DFT results

Ba1 Cd1 Fe2 O6 Sr2 (space group Cm) by DFT (PBE) (remark: doubtful: a reported test of magnetic order or of stability may not show what is said of it) => ΔE_mix vs. C2/m Sr3CdFe2O6 and C2/m Ba3CdFe2O6 3.795 meV per atom